Simulation summary

1. CdMgCu₂Ag₂Si₂Te₈ (P1, #1): HSE06 calculated band gap 1.71 eV
2. Ir₄Fe₂MgSc (P4/mmm, #123): r2SCAN enthalpy of formation -0.45 eV/atom
3. Cu₂NaKTeS (Pmmn, #59): r²SCANh enthalpy of formation -0.76 eV/atom
4. Th₂LaON₃ (Pnma, #62): r²SCAN+rVV10 net magnetic moment μ 0.00 μ_B/atom
5. FeAsSe(001) (P2₁/c, #14), non-spin-polarized: r2SCAN surface energy per unit area 1.01 J m-2
6. GaFe₁₀B₃ (Fm-3m, #225): r2SCAN net magnetic moment μ 1.68 μ_B/atom
7. stannous sulfide (Im-3, #204): r²SCAN+rVV10 theoretical density 4.30 g/cm³, decomposition energy (negative if stable) 206 meV/atom, cohesive energy (E_coh) 3.59 eV/atom; vs experiment: SnS (Pnma): cohesive energy 682 kJ/mol (heats of formation); SnS (orthorhombic, Pnma): density 5.22 g/cm³ (298 K)
8. strontium tetrafluoroberyllate (I4₁/a, #88): r2SCAN bulk modulus K 82 GPa
9. Pb₂AuPd₅ (P4/mmm, #123): r2SCAN atomic volume 17.3 Å3/atom
10. Cs₂As₃ (Fddd, #70): r2SCAN enthalpy of formation -0.59 eV/atom
11. HfCuKTeSe₂ (C2/m, #12): r2SCAN enthalpy of formation -1.16 eV/atom
12. Re3Co (Pmmn): r2SCAN enthalpy of formation 0.00 eV/atom
13. SnPO4 (C2/c): HSE06 net magnetic moment μ 0.00 μ_B/atom
14. RaBe2As2 (Pnma): HSE06 calculated Eg^dir 0.73 eV, calculated fundamental gap including spin–orbit effects 0.69 eV
15. Ga₂Si₂O₇ (P2₁/c, #14), carriers: electrons: HSE06 HSE06 electron effective mass along the lightest direction 0.39 m₀, HSE06 conduction-band effective mass in the heavy-mass direction 0.49 m₀, assured conduction-band density of states effective mass at the HSE06 level 0.43 m₀, electron complexity factor (HSE06) 1, assured electron complexity factor (HSE06) 1, HSE06 minimum direct CB1–CB2 splitting near the CBM 1.66 eV
16. m-zirconium(IV) oxide: r2SCAN enthalpy of formation -3.74 eV/atom; vs experiment: formation enthalpy -258.1 kcal/mol (monoclinic)